DFT results

r²SCAN gives a Sn atom occupying a Mg lattice site (Sn_Mg) in dimagnesium tricarbide (Mg2C3) (C2/m) (site fraction 1/24) a lattice parameter along the a axis of 4.821 Å, a lattice parameter b of 4.719 Å, a c-axis lattice parameter of 5.061 Å, a mean dopant-site bond length (CN = 6) of 2.544 Å and a ΔV/V (per-atom volumes) of 2.371 %.